Compound  Space group  Case  Method  Remark  Result
OH-terminated amorphous InGaZnO4 (6.9 OH nm⁻²)  -  surface O atom (bonded to Ga and In, and to C of the adsorbate; 2.6 Å below the adsorbate-free surface's top heavy atom) beside intact adsorbed CO, areal coverage of 0.86 per square nanometer  r2SCAN+rVV10  one small patch, and a learned potential made the glass; the surface is metastable, as it has a lower form; at best metastable, as a reacted form is lower; a bond of the surface opens  bond length O-Ga 1.91 Å; bond length O-In 2.29 Å; bond length O-C (to the adsorbate) 1.36 Å
porous OSG low-k dielectric (SiCOH) with Si:CH3 = 3:2 (represented by Si27C18O45H54)  -  one N2 molecule  r2SCAN+rVV10  not checked against measurements; the glass is a bond-switching model; in some cells a lower path may be missing, or the top is approximate, as no saddle converged, or what the saddle joins is unconfirmed  barrier to permeation (highest point of the easiest path through the glass, relative to the free gas, median over 5 cells) -0.12 eV; barrier to permeation with zero-point energy (highest point of the easiest path through the glass, relative to the free gas, median over 5 cells) -0.11 eV; barrier to diffusion (highest point of the easiest path through the glass, relative to the lowest site, median over 5 cells) 0.08 eV; barrier to diffusion with zero-point energy (highest point of the easiest path through the glass, relative to the lowest site, median over 5 cells) 0.07 eV
Al(iPr-amd)I adsorbed on Al/Ni-terminated NiAl(110)  -  iPr-amd: N,N'-diisopropylacetamidinate  rev-vdW-DF2  a bond is so stretched that an adsorbate may be little more than its pieces; some starts fell apart, so it may be short-lived  net Bader charge on the adsorbate 0.57 e; work function change on adsorption (one adsorbate per 1.64 nm²) -1.17 eV; highest harmonic wavenumber of the adsorbate 3093 cm-1
ScPtGa  Pnma, orthorhombic  crystal structure from r2SCAN, cell edges b, a, c in order of increasing length  HSE06 + Boltzmann transport with a constant mean free path  the same calculation in r2SCAN missed its lab check; a component's sign depends on the scattering that is assumed; so anisotropic that a polycrystal's value can lie far from the mean  ordinary weak-field Hall coefficient at 295 K (negative if electron-like) (field along a) 3.25 ×10⁻¹⁰ m³/C; ordinary weak-field Hall coefficient at 295 K (negative if electron-like) (field along b) -0.069 ×10⁻¹⁰ m³/C; ordinary weak-field Hall coefficient at 295 K (negative if electron-like) (field along c) -0.350 ×10⁻¹⁰ m³/C; ordinary weak-field Hall coefficient at 295 K (negative if electron-like) (averaged over directions) 0.943 ×10⁻¹⁰ m³/C
P42/nmc tetragonal HfO2, In on 6.25% of cation sites, compensating O vacancies on 1.56% of O sites  -  film constrained in plane to the (111) net of the polar phase, biaxially strained by -2%, own lowest-energy orientation, alloy modeled by one Hf30In2O63 SQS  r2SCAN  not checked against measurements; the tetragonal cell is distorted, and is tetragonal only on average  shortest edge of the pseudocubic cell 5.125 Å; middle edge of the pseudocubic cell 5.129 Å; longest edge of the pseudocubic cell 5.284 Å
SiHF* dissociation to SiH* + F* at the (110) surface of molybdenum  -  -  r2SCAN+rVV10//rev-vdW-DF2  the same calculation in rev-vdW-DF2 missed its lab check  activation barrier from the adsorbed reactant 1.02 eV
wurtzite AlN with 8.33% Gd on the cation sublattice  -  (0001) film, in-plane biaxial strain +1%, a single quasi-random Al44Gd4N48 configuration  r2SCAN  the same calculation in r2SCAN+rVV10 missed its lab check  optical permittivity perpendicular to c 4.53; optical permittivity along c 4.67
CF3CHO* dissociation to CF3CO* + H* at the (111) surface of iridium  -  -  r2SCAN+rVV10//rev-vdW-DF2  not checked against measurements  reaction energy (each species adsorbed separately) -0.58 eV
VOCl3 on an otherwise clean Cu(111) surface  -  molecularly adsorbed at 1.14 per nm²  r2SCAN+rVV10 in VASP  this method missed its lab check  adsorption energy (negative if bound) -1.85 eV
4H-carborundum  P63mc, hexagonal  Al interstitial, 4H polytype, +3 charge state, defect concentration 1×10²⁰ cm⁻³, free-carrier scattering neglected, directionally averaged  HSE06 (partly with r2SCAN force constants) + T-matrix and Boltzmann transport  the same calculation in r2SCAN missed its lab check on dopants that give free carriers; the defect's scattering is probably a little low  lattice thermal conductivity at 300 K (with only the defect's force-constant change, as if it had no mass) 317 W/(m K)
reaction cyclo[CCCHCHCH]* → CHCHCHCC* on Ni/Si-terminated NiSi(111) precovered with 13.0 Si per nm²  -  in-plane cell area 1.16 nm²  harmonic transition-state theory on RPBE//rev-vdW-DF2  the surface itself rearranges  log10 of the forward rate constant in s⁻¹ (200 °C) -9.8; log10 of the forward rate constant in s⁻¹ (300 °C) -5.8; log10 of the forward rate constant in s⁻¹ (400 °C) -3.0; log10 of the backward rate constant in s⁻¹ (300 °C) 4.1
Si-doped BaTiO3 perovskite (1 Si replacing Ti per 8 f.u.)  -  stress-free, space group Cm, pseudocubic axes a ≤ b ≤ c, single domain at 0 K and fixed strain  PBEsol  the same calculation in r2SCAN+rVV10 missed its lab check; functionals give different space groups; seems to include a switch that may be irreversible; the cell is polar, so this may be a frozen ferroelectric's response  permittivity between fields of ±1 MV/cm (along b) 212; polarization induced by 1 MV/cm (along b, in the stiffer sense) 7.12 μC/cm²; energy density stored at 1 MV/cm (along b, in the stiffer sense) 3.04 J/cm³; polarization induced by 1 MV/cm (along b, in the softer sense) 30.16 μC/cm²; energy density stored at 1 MV/cm (along b, in the softer sense) 4.59 J/cm³
HfO2/SiO2 on Si(001) (model 2)  -  O atom (bonded to 2 Si at 1.63 to 1.67 Å with an angle of 130°; 3.3 Å from the defect's centre; 1.1 Å into the amorphous SiO2 from the Si/SiO2 interface at the channel's lower face) at a Si dangling bond (backed by three Si) (charge 0; spin moment 1 μB; 0.6 Å into the Si from the Si/SiO2 interface at the channel's lower face) in a stack  r2SCAN ΔSCF on HSE06 geometries  atoms' shifts narrowly missed their lab check; one small model of the interface; the mean of any spin-split line  core-level O 1s binding-energy shift (relative to the same atom without the defect) -0.02 eV
a-In–Ga–Zn–O with cation ratio In:Ga:Zn = 1:1:4  -  Ga atom (bonded to 4 O; 3.89 Å from the defect) at interstitial H (charge -1; as a hydroxyl; nearest metals Zn at 2.2 Å, Zn at 2.3 Å, In at 2.5 Å, Zn at 2.7 Å and Zn at 2.9 Å)  LAK on r2SCAN geometries  such values missed their lab check; a learned potential made the glass; metals trap two of the electrons, and in HSE06 such forms are almost never as stable as charge +1; includes a lasting rearrangement of the glass  quadrupole coupling C_Q of ⁷¹Ga 14.6 MHz
gaseous IrF(CO)⁺  -  doublet, cation of: carbonylfluoroiridium  ωB97X-D3(BJ)  -  Ir-F distance 1.807 Å; Ir-C distance 1.857 Å; C-Ir-F angle 96 degrees
the reaction Ru(C2H5)Cp(CO)2* → Ru(C2H4)Cp(CO)2* + H* on Ru(0001) precovered with 3.8 NH per nm²  -  1.59 nm² cell  harmonic transition-state theory on RPBE//rev-vdW-DF2  may be too fast, as any rise to the separated fragments isn't counted; the reactant is unbound in this method, so this means little  log10 of the forward rate constant in s⁻¹ (200 °C) 3.1; log10 of the forward rate constant in s⁻¹ (300 °C) 4.8; log10 of the forward rate constant in s⁻¹ (400 °C) 6.1
the gas-phase reaction Pt(CH2CHCH2)2 → Pt + CH2CHCH2CH2CHCH2  -  -  RPBE//PBE0-D3(BJ)  not checked against measurements; spin-orbit coupling is treated only roughly; a ground state's spin is unsure  reaction enthalpy at 298 K 326.5 kJ/mol
CaPd5  P6/mmm, hexagonal  -  PBEsol + Boltzmann transport  the same calculation in r2SCAN missed its lab check  phonon-limited resistivity at 295 K (along a) 19.3 μΩ cm; phonon-limited resistivity at 295 K (along c) 14.0 μΩ cm; phonon-limited resistivity at 295 K (averaged over directions) 17.1 μΩ cm
disilicon dinitride oxide (Si2N2O)  Cmc21, orthorhombic  Ge-on-Si substitution, charge 0, atom: N with 2 Si at 1.72 Å and 1 Ge at 1.81 Å, 1.8 Å from the defect  PBEsol ΔSCF on r2SCAN geometries  such values missed their lab check  core-level N 1s binding-energy shift (relative to the perfect crystal) 0.07 eV
perovskite BaTiO3 with 1 Ga for Ti and 1 F for O in 8 formula units  -  lowest arrangement found, stress-free, space group Cm  r2SCAN+rVV10  not checked against measurements  effective coordination number of Ti 5.2; largest displacement of Ti from its ideal site 0.23 Å; mean bond length of Ga 2.010 Å; shortest bond of Ga 1.972 Å; effective coordination number of Ga 5.8; largest displacement of Ga from its ideal site 0.08 Å
gas-phase dissociation Si(tBu)Cl3⁺ → Si(tBu)Cl2 + Cl⁺  -  -  ωB97M-V//ωB97X-D3(BJ)  not checked against measurements  dissociation energy at 0 K 8.42 eV
first transition state in the aqueous cleavage of the Si-Si bond of Si(SiH3)(OH)2-SiH3 (a cluster model of silicon) by F⁻  -  3 further explicit waters, etchant at 1 mol/L, associative path; at this point: Si-F forms  B3LYP-D4/C-PCM  -  Si-Si distance (bond to the leaving group) 2.338 Å; magnitude of the imaginary frequency 39 cm-1; Si-F distance (forming bond) 2.332 Å; angle between the forming bond and the bond to the leaving group 76 degrees
gas-phase dissociation GeH(OMe) → Ge(OMe) + H  -  -  CCSD(T)//ωB97X-D3(BJ)  not checked against measurements  bond dissociation energy at 0 K 2.93 eV
2H-MoSe2 (P63/mmc) with P on 1.56% of the Se sites (5.0×10²⁰ cm⁻³)  -  bulk layered crystal, periodic array of neutral dopants, at the undoped r2SCAN+rVV10 lattice, no spin-orbit coupling  r2SCAN on r2SCAN+rVV10 geometries  not checked against measurements; the sampled k-points may miss some valleys  Fermi level below the valence band edge (undoped host with as many holes in jellium) 0.239 eV
rutile-phase TiO2  -  (110) film clamped to the lattice of WO2, space group Imma  PBEsol  not checked against measurements  strain energy relative to the stress-free cell 166.8 meV per formula unit; mean in-plane stress (positive if tensile) -8.6 GPa; strain imposed on the film's plane through the basal lattice constant (positive if tensile) 6.46 %; strain imposed on the film's plane through lattice constant c (positive if tensile) -5.80 %
a-In–Ga–Zn–O with cation ratio In:Ga:Zn = 10:1:1  -  O atom (neighbours Zn at 2.10 Å (which has 5 O), In at 2.10 Å (5 O), In at 2.20 Å (5 O), In at 2.27 Å (6 O); 2.49 Å from the defect) at interstitial H (charge 0; as H on metal; nearest metals Zn at 1.8 Å, In at 2.4 Å, Ga at 2.7 Å, In at 3.0 Å and Ga at 3.1 Å)  LAK on r2SCAN geometries  a learned potential made the glass; this form is never the stable one in HSE06  isotropic ¹⁷O hyperfine coupling -18.4 MHz; principal ¹⁷O hyperfine value (smallest in size) -6.5 MHz; principal ¹⁷O hyperfine value (middle in size) -6.8 MHz; principal ¹⁷O hyperfine value (largest in size) -42.0 MHz
shorted parallel-plate capacitor made of (0001)-oriented WZ Al0.67Sc0.33N and (111)-oriented, nitrogen-terminated VN electrodes  -  8 cation layers thick, ordered alloy with minority cations in zigzag chains, rock-salt VN strained to match the film, abrupt interfaces, single domain  r2SCAN+rVV10  not checked against measurements; an electrode reconstructed; sensitive to spin  electric displacement field in the film's middle 104.4 μC/cm²
zirconium(IV) oxide (ZrO2)  Pca21, orthorhombic  As-on-O substitution, site 4a, local environment Zr: 3, O: 1, mean bond length at the site 2.23 Å  G0W0@r2SCAN + r2SCAN relaxation energies  a charge may not be stable; the host's gap may be too narrow; not converged with the cell's size; not checked against measurements  transition level above valence band (+1/0) 3.26 eV; transition level above valence band (0/-1) 3.26 eV
a-Si3N4 with 4.3 NH2/nm² and 4.3 NH/nm²  -  reaction N-H* + Ru(PhEt)(Et-chd) → N-Ru(Et-chd)(PhEt·H)* (Ru(PhEt)(Et-chd) = (1-ethyl-1,4-cyclohexadiene)(ethylbenzene)ruthenium), A = 1.16 nm² per cell  ωB97M-V//r2SCAN+rVV10  not checked against measurements; its edge-sharing tetrahedra may be unusually reactive; one patch of a glass that a learned potential made; the reference surface relaxed to a lower form; the slab has a lower form  reaction energy (from the separated reactants to the adsorbed products) 0.07 eV
ZrCp(NMe2)3 adsorbed on a free sheet of graphene  -  molecularly adsorbed at 0.77 per nm²  rev-vdW-DF2//r2SCAN+rVV10  not checked against measurements  adsorption energy (negative if bound) -0.66 eV
Au4/Ta(110)  -  adsorbed without reacting with the surface  r2SCAN+rVV10  this method missed its lab check  energy of the heaped or upright form less the flat-lying form 1.63 eV
amorphous Ga2O3  -  Ga atom (neighbours O at 1.92, 1.92, 1.97 and 1.99 Å; nearest metal Ga at 2.95 Å; 1.7 Å from the defect) with the most spin in its sphere at an O vacancy (charge +1; the missing O was bonded to 3 Ga; nearest metals Ga at 1.7 Å, Ga at 1.9 Å, Ga at 2.0 Å, Ga at 3.1 Å and Ga at 3.4 Å)  r2SCAN  not checked against measurements; a learned potential made the glass; this method's Ga and In couplings were 30 to 70% too small in two measured radicals; the isotropic part lacks core polarization; this form is never the stable one in HSE06  isotropic ⁶⁹Ga hyperfine coupling 1997 MHz; principal ⁶⁹Ga hyperfine value (smallest in size) 1948 MHz; principal ⁶⁹Ga hyperfine value (middle in size) 1949 MHz; principal ⁶⁹Ga hyperfine value (largest in size) 2095 MHz